{"formula": "tantalum mononitride", "sg": "P-6m2", "case": "Sn diffusing interstitially", "xc": "DFT-r2SCAN", "Q_B(Sn, TS) from Bader charge analysis [e]": 0.12, "m_Sn at the TS [Bohr magnetons]": 0, "transition-state relaxation volume [Å3]": 34.7, "minimum Sn-N distance at the transition state [Å]": 2.14, "minimum Sn-Ta distance at the transition state [Å]": 2.37}
{"formula": "beryllia", "sg": "P6₃mc", "case": "wurtzite, uniaxial tension along [0001], all other stress components relaxed", "xc": "DFT-r2SCAN", "volumetric strain at a tensile strain of 1% [%]": 0.7, "volumetric strain at a tensile strain of 2.5% [%]": 1.8, "volumetric strain at a tensile strain of 5% [%]": 3.8, "volumetric strain at a tensile strain of 7.5% [%]": 5.8, "volumetric strain at a tensile strain of 8.8% [%]": 6.9, "volumetric strain at a tensile strain of 10% [%]": 8.0}
{"formula": "rutile TiO₂ with 2 In_Ti and 1 V_O per 24-f.u. cell", "case": "minimum-energy configuration among those tried, relaxed to σ = 0, SG P1, ideal rutile axes a ≤ b, one domain, 0 K, constant strain", "xc": "r²SCAN+rVV10 with PBEsol's Born charges and ε∞", "remark": "this method missed its lab check; the rutile cell can't hold a distortion that may lower it; the cell is polar, so this may be a frozen ferroelectric's response; undoped rutile TiO2 comes out much too soft", "static relative permittivity ε_r (lowest principal value)": 102, "intermediate principal component of the diagonalized static dielectric tensor": 208, "largest principal static dielectric constant": 289}
{"formula": "indium(III) phosphide", "case": "point defect Niᵢ, q = +1, S = 1/2, n_def = 1 × 10²⁰ cm⁻³, no scattering by free electrons or holes", "xc": "PBEsol (partly with r²SCAN force constants) + T-matrix and Boltzmann transport", "remark": "the same calculation in r2SCAN missed its lab check on dopants that give free carriers; the defect's scattering is probably a little low; leaves out scattering by the defect's spin or reorientation; from a small supercell, whose images affect the defect strongly; sensitive to a small gap between the defect's levels", "κ_ph at 300 K for a 20 nm phonon-boundary scattering length [W m⁻¹ K⁻¹]": 3.31, "κ_ph at 300 K for a 100 nm phonon-boundary scattering length [W m⁻¹ K⁻¹]": 6.51, "κ_ph at 300 K for a 1000 nm phonon-boundary scattering length [W m⁻¹ K⁻¹]": 11.9}
{"formula": "amorphous Ga-Zn oxide (Ga:Zn = 1:5)", "case": "O atom (bonded to 1 Ga and 2 Zn; 3.31 Å from the defect) at an O vacancy (charge 0; the missing O was bonded to 4 Zn; nearest metals Zn at 1.6 Å, Zn at 1.7 Å, Zn at 1.7 Å, Zn at 2.0 Å and Zn at 3.1 Å)", "xc": "HSE06 on r²SCAN geometries", "remark": "such values missed their lab check; a learned potential made the glass", "oxygen-17 quadrupolar coupling C_Q [MHz]": 5.42}
{"formula": "H₂_ad on the CoAl(110) facet terminated by both Al and Co and already bearing N(CH₃)₂ at a surface density of 3.3 nm⁻²", "case": "periodic surface cell of 0.91 square nanometres", "xc": "optB88-vdW//rev-vdW-DF2", "remark": "the same calculation in rev-vdW-DF2 missed its lab check on clean surfaces", "adsorption energy E_ads (negative = bound) [eV]": -0.12}
{"formula": "α-Al2O3", "sg": "R-3c", "case": "F on O's site next to Mg on Al's site, charge -1, spin 1/2, about C1 symmetry, nucleus: O with 4 Al at 1.86 to 1.99 Å, 1.9 Å from the atom with the most spin", "xc": "r²SCAN on HSE06 geometries", "remark": "this charge is never the stable one; in a test radical the isotropic part was over 25% off the all-electron value", "¹⁷O hyperfine coupling (A_xx + A_yy + A_zz)/3 [MHz]": -64.3, "A_dip(¹⁷O) (A∥ = A_iso + 2A_dip) [MHz]": -3.08}
{"formula": "Ru(acac)3 adsorbed on Ru(0001) precovered with 5.7 CO per nm²", "case": "1.59 nm² cell, acac: acetylacetonate", "xc": "rev-vdW-DF2", "remark": "this method missed its lab check on clean surfaces", "adsorption energy E_ads (negative = bound) [eV]": -3.05, "E_ads − E_ads(clean surface), positive if weaker [eV]": 0.10}
{"formula": "gas-phase reaction Cu(P(CH3)3)Cp → Cu(P(CH3)3) + Cp", "xc": "a collision-limit estimate on ωB97M-V//PBE0-D3(BJ) with Lindemann falloff", "remark": "not checked against measurements; unsure, as CCSD(T) disagrees", "log k upper limit (base 10, k in s⁻¹) at 300 °C and 100 Pa N₂": -13.5}
{"formula": "normal Si-Si bond with 2 extra H atoms near the interface of SiO₂ on the (001) face of Si₀.₇₅Ge₀.₂₅ strained to Si", "case": "1.6 angstroms inside the Si₀.₇₅Ge₀.₂₅ from interface 1", "xc": "DFT-HSE06", "remark": "one site in one model; shallow levels aren't counted; includes a wider rearrangement of the stack; its depth differs with its charge", "defect charge q stable over the whole Si₀.₇₅Ge₀.₂₅ bandgap [e]": 0.00}
{"formula": "4H-SiC", "sg": "P63mc", "case": "Cd on Si's site, 4H polytype, charge -1, spin 1/2, on the hexagonal site of Si, about C1 symmetry, nucleus: Cd with 4 C at 2.13 to 2.22 Å, part of the defect, 2.22 Å from the atom with the most spin", "xc": "r²SCAN on HSE06 geometries", "N↑ − N↓ in the atom's Voronoi cell [electrons]": 0.076}
{"formula": "reaction MoHCp(CO)3* → MoHCp(CO)2* + CO* on Mo(110) precovered with 9.1 NH per nm²", "case": "periodic surface cell of 1.75 square nanometres", "xc": "RPBE//rev-vdW-DF2", "remark": "the layer has a lower arrangement that the search missed", "E_TS relative to the gas-phase reactant [eV]": -0.94, "ΔE_a,app (covered − clean), with gas-phase reference states [eV]": 1.94}
{"formula": "HfO2", "sg": "Pca21", "case": "Al on Hf's site next to N on O's site, charge -1, spin 1/2, on the O site with 3 Hf at a mean 2.10 Å, about C1 symmetry, nucleus: O with 4 Hf at 2.12 to 2.27 Å, 2.91 Å from the atom with the most spin", "xc": "DD-PBE0 on HSE06 geometries", "remark": "the electron may be partly the host's own", "¹⁷O hyperfine coupling (A_xx + A_yy + A_zz)/3 [MHz]": -5.77, "A_dip(¹⁷O) (A∥ = A_iso + 2A_dip) [MHz]": -3.16, "¹⁷O quadrupole coupling constant [MHz]": -1.10, "N↑ − N↓ in the atom's Voronoi cell [electrons]": 0.019}
{"formula": "Cl loss from adsorbed NiCl₂ to give NiCl* and Cl* on the Ni/Si termination of NiSi(111) in the presence of preadsorbed Si (2.6 atoms nm⁻²)", "case": "periodic surface cell of 1.16 square nanometres", "xc": "harmonic transition-state theory on RPBE//rev-vdW-DF2", "log10 of the reverse rate constant in s⁻¹ at 300 °C, per site at unit coverages": 3.4, "log10 of the reactive sticking coefficient at 300 °C": 0.0}
{"formula": "tantalum diboride", "sg": "P6/mmm", "case": "vacancy-mediated migration of Zn, substitutional on the Ta site, paired with V_Ta", "xc": "DFT-r2SCAN", "remark": "not checked against measurements; the ideal crystal is unstable in this method", "vacancy–solute binding energy, positive for attraction [eV]": 0.10}
{"formula": "Zr(NEtMe)4 adsorbed on Ge(100)-(2×1), with one OH and one H on each dimer, and every OH on the same side of the row", "case": "coverage 0.39 per nm², reacted: ZrC12H33N4 (with H from the surface, on O)", "xc": "r²SCAN+rVV10", "remark": "not checked against measurements; other products may be lower", "adsorption energy with surface reaction, referenced to the gas-phase molecule (exothermic negative) [eV]": -2.67}
{"formula": "(101) facet of SiO₂ in the α-cristobalite phase capped with 4.9 F per nm²", "case": "surface Si atom (bonded to 3 O and F, and to N of the adsorbate; 1.1 Å below the adsorbate-free surface's top heavy atom) beside intact adsorbed Hf(NEtMe)4, at a coverage of 0.61/nm²", "xc": "PBEsol ΔSCF on r²SCAN+rVV10 geometries", "remark": "its lab check passed, but had no case like this", "E_B(Si 2p3/2) (adsorbate-free surface E_vac = 0, calibrated to one experimental line) [eV]": 109.01, "Si 2p3/2 relative binding energy (substrate line set to zero) [eV]": -0.49}
{"formula": "reactant complex of the gas-phase ligand exchange Ru(CH2CHCH2)2(cod) + AlCl3 → Ru(CH2CHCH2)(cod)Cl + Al(CH2CHCH2)Cl2", "case": "singlet; cod: 1,5-cyclooctadiene", "xc": "PBE0-D3(BJ)//ωB97X-D3(BJ)", "remark": "not checked against measurements", "enthalpy minus the summed enthalpies of the isolated reactants, all at 298 K [kJ/mol]": -73.0}
{"formula": "wurtzite GaN", "sg": "P63mc", "case": "Pt on Ga's site, charge -1, spin 1, about C3v symmetry, nucleus: Pt with 4 N at 2.09 to 2.18 Å, part of the defect and with the most spin", "xc": "PBEsol on HSE06 geometries", "remark": "transition-metal guests' couplings missed their lab check; much of the isotropic part may be the PAW potential's error; the orbital term is left out, and may be large", "isotropic ¹⁹⁵Pt hyperfine coupling constant A_iso [MHz]": -395}
{"formula": "ZnO (P63mc) with La on 1.39% of the Zn sites (5.9×10²⁰ cm⁻³)", "case": "periodic array of neutral dopants, at the undoped r2SCAN lattice, no spin-orbit coupling", "xc": "LAK on r²SCAN geometries", "remark": "not checked against measurements", "ε_F − ε_c for rigid undoped-host bands at matched electron concentration [eV]": 0.835, "D(E_F) for rigid bands of the pure host at matched electron density [per eV per cm³]": 1.4e+21}
{"formula": "H abstraction step Rh(N,N′-dimethylacetamidinate)(CO)₂* → Rh(CH₃NC(CH₃)NCH₂)(CO)₂* + H* on rhodium(111) at an B precoverage of 23.5 nm⁻²", "case": "1.57 nm² cell, Me-amd: N,N'-dimethylacetamidinate", "xc": "harmonic transition-state theory on r²SCAN+rVV10//rev-vdW-DF2", "remark": "the same calculation in rev-vdW-DF2 missed its lab check on clean surfaces' barriers; the surface itself rearranges; the layer rearranges into a lower form than its reference; an adsorbed state may be short-lived; the layer has a lower arrangement that the search missed; the search may have missed a lower arrangement of the layer; the slab's lower magnetic state isn't used", "log10 of the reverse rate constant in s⁻¹ at 300 °C, per site at unit coverages": -4.1}
{"formula": "gallium vacancy near the interface of SiO₂ with the two polar faces of GaN", "case": "6.0 Å inside GaN from its Ga-polar (0001) interface with SiO₂ (interface 1), bonded to 4 N", "xc": "HISS", "remark": "one site in one model; not converged with the cell's size; an unsure charge correction; the same calculation in HSE06 missed its lab check", "effective correlation energy U_eff at charge state -1 [eV]": 0.52, "effective correlation energy U_eff at charge state -2 [eV]": 0.46}
{"formula": "amorphous In-Ga oxide (In:Ga = 3:1)", "case": "O atom (bonded to 3 In and 1 Ga; 3.16 Å from the defect) at an O vacancy with one H 3.2 Å away (charge -1; as H on metal; the missing O was bonded to 4 In; the metals nearest to the vacant site are In at 1.8 Å, In at 1.8 Å, In at 2.4 Å, In at 3.8 Å and In at 3.8 Å)", "xc": "LAK on r²SCAN geometries", "remark": "such values missed their lab check; a learned potential made the glass; metals trap two of the electrons, and in HSE06 such forms are almost never as stable as charge +1", "oxygen-17 quadrupolar coupling C_Q [MHz]": 2.12}
{"formula": "an extra Ni atom in amorphous SiOₓ with x = 1.75", "case": "Fermi level at mid-gap", "xc": "r²SCAN+rVV10 on r²SCAN geometries", "remark": "not checked against measurements; the glass is a bond-switching model", "most stable charge state [e]": 0.00}
{"formula": "aqueous conversion of [La(C10H12N2O8)(H2O)3]⁻ (roughly capped square antiprismatic, singlet, ligand bound by 2 amine N and 4 carboxyl O) to [La(C10H12N2O8)]⁻ (octahedral, singlet, ligand bound by 2 amine N and 4 carboxyl O)", "case": "balanced by liquid water; ligand, in any protonation state: ethylenediaminetetraacetate", "xc": "ωB97M-V/SMD//B3LYP-D4 with no outer waters", "remark": "not checked against measurements", "standard free energy change ΔG° at 25 °C [kJ/mol]": -6.9}
{"formula": "niobium(IV) carbide", "sg": "Fm-3m", "case": "point defect Reᵢ", "xc": "DFT-r2SCAN", "remark": "not checked against measurements", "solution energy of Re relative to bulk Re [eV]": 9.13}
{"formula": "bare AlN(10-10)", "case": "Ti atom (in Cl3Ti; bonded to 3 Cl, and to 2 N of the surface) of the adsorbed product of the step TiCl4 → TiCl3* + Cl*, coverage 1.08 per nm²", "xc": "r²SCAN on r²SCAN+rVV10 geometries", "remark": "the product may have lower forms; less sure, as electrons probably drifted into a level that the hole pulls down", "Q_Bader of Ti (final state, incl. core-hole charge) [e]": 1.70, "Bader electron gain ΔN of the adsorbate in response to core ionization (overestimates the transferred charge)": 0.80}
{"formula": "initially pristine ZrN (100), with 2.4 N per nm² replaced by O", "case": "reaction N(surface) + H2O(g) + 1/2 H2(g) → O(surface) + NH3(g), in-plane supercell area: 0.84 nm2", "xc": "r²SCAN+rVV10", "remark": "not checked against measurements", "average ΔE of reaction over the coverage range from zero to the present coverage [eV]": -0.33, "mean energy change of the reaction on going from 1.2 nm⁻² to this coverage [eV]": -0.29}
{"formula": "hydroxylated wurtzite ZnO(10-10), with 3.0 terminal OH, 3.0 bridging OH and 3.0 H2O per nm²", "case": "adsorbed product of the step O-H* + WF6 → O-WF5* + HF, coverage 0.75 per nm²", "xc": "r²SCAN on r²SCAN+rVV10 geometries", "remark": "the product may have lower forms", "vacuum level with the adsorbate relative to that of the adsorbate-free surface [eV]": 0.92}
{"formula": "defect complex V_O + 2 H near the heterointerface of an amorphous HfO₂ film on amorphous SiO₂", "case": "in the amorphous HfO₂, 2.7 Å away from interface 1", "xc": "DFT-HSE06", "remark": "one site in one model", "net spin polarization N↑ − N↓ in charge state +2 [Bohr magnetons]": 0.00}
{"formula": "Nb3Al", "sg": "Pm-3n", "case": "free-standing 0.92 nm diameter [110] nanowire, 28 atoms per repeat, as Al7Nb21", "xc": "DFT-r2SCAN", "remark": "this method missed its lab check on elements' work functions; magnetic here, unlike the bulk, perhaps spuriously", "work function Φ [eV]": 3.49}
{"formula": "elemental silicon", "case": "Au_Si–Te_Si, charge 0, spin 1/2, about Cs symmetry, nucleus: Si with 3 Si at 2.32 to 2.36 Å and 1 Au at 2.37 Å, 2.37 Å from the atom with the most spin, mean of 2 alike", "xc": "DD-PBE0 on HSE06 geometries", "remark": "the isotropic part lacks core polarization", "Fermi-contact hyperfine coupling a for silicon-29 [MHz]": -83.0, "anisotropic part b of the silicon-29 hyperfine interaction (where A∥ = a + 2b) [MHz]": -20.3}